First-principles data

r2SCAN on r2SCAN+rVV10 geometries gives an O atom (bonded to H and C, and to W of the surface) of intact adsorbed CF3COOH on clean W(110) surface (θ = 0.88 nm⁻²) a Bader effective charge of oxygen in the ground state of -1.20 e, a Q_Bader of O (final state, incl. core-hole charge) of -0.86 e and a Bader electrons gained by the adsorbate upon core-hole creation (overestimates the charge transfer) of 0.51.
r2SCAN meta-GGA predicts that the niobium-nitrogen pair (Nb(Hf)–Nᵢ) in monoclinic HfO₂ (net charge 0, at the O lattice position having 3 Hf atoms 2.04 to 2.14 Å away) has a Bader partial charge q on one oxygen atom lying 3.7 Å from the defect center of -1.28 e, a Bader partial charge q on one oxygen atom lying 4.8 Å from the defect center of -1.35 e and a Bader partial charge q on one oxygen atom lying 5.7 Å from the defect center of -1.28 e.
r2SCAN meta-GGA predicts that the aluminum-oxygen pair (Al(Y)–Oᵢ) in cubic Y₂O₃ (charge 0, on the Y site with 6 O at 2.25 to 2.33 Å, atom: O with 1 O at 1.49 Å, 1 Al at 1.92 Å and 2 Y at 2.46 to 2.61 Å, part of the defect) has a ground-state partial charge on oxygen from Bader analysis of -0.82 e and a Δq_Bader(O) relative to the pristine bulk of 0.65 e.
r2SCAN meta-GGA predicts that the lanthanum-yttrium pair (La(Hf)–Y(Hf)) in ordered Hf₀.₅Zr₀.₅O₂ (Pc, monoclinic) (polar orthorhombic phase, Hf and Zr in alternate (001) planes, charge 0, atom: O with 1 O at 1.49 Å, 1 Zr at 2.15 Å, 1 Y at 2.25 Å and 1 La at 2.49 Å, 2.3 Å from the defect) has a ground-state partial charge on oxygen from Bader analysis of -0.75 e and a Δq_Bader(O) relative to the pristine bulk of 0.57 e.